Calculated properties

r2SCAN+rVV10 gives beryllium telluride (110) (F-43m) deposited on scandium oxide (110) (Ia-3) a work of separation of 0.742 J/m², a shortest distance across of 1.51 Å and an interface dipole of 1.73 eV.

r2SCAN+rVV10 gives ruthenium diantimonide (110) (Pnnm) deposited on molybdenum diselenide (0001) (P6₃/mmc), lattice match 2 a work of separation of 0.386 J/m², a shortest distance across of 3.27 Å and an interface dipole of -0.167 eV.

r2SCAN+rVV10 gives P4/nmm BaZrN2(001) on F-43m GaAs(100) a work of separation of 1.33 J/m², a shortest distance across of 1.95 Å and an interface dipole of -3.52 eV.

r2SCAN+rVV10 gives barium selenide (100) (Fm-3m) deposited on potassium peroxide (010) (Cmce) a work of separation of 0.772 J/m², a shortest distance across of 2.64 Å and an interface dipole of 1.47 eV.

r2SCAN+rVV10 predicts that magnesium(0001) (P6₃/mmc) deposited on NbAu₂(10-10) (P6/mmm) has a work of separation of 3.01 J/m², a shortest distance across of 2.66 Å and a contact potential of -1.55 eV.

r2SCAN+rVV10 gives LaZn(111) (Pm-3m) deposited on magnesium silicide (111) (Fm-3m) (remark: this method failed a lab check: work of separation) a work of separation of 1.44 J/m².

r2SCAN+rVV10 gives Fddd TiGe2(001) on Pm-3m ScRh3(111), fit 2 a work of separation of 4.24 J/m², a shortest distance across of 2.46 Å and a contact potential of 0.0643 eV.

r2SCAN+rVV10 gives Li₂AgSb(110) (F-43m) deposited on silicon(110) (Fd-3m) a work of separation of 1.51 J/m², a shortest distance across of 2.53 Å and an interface dipole of -1.14 eV.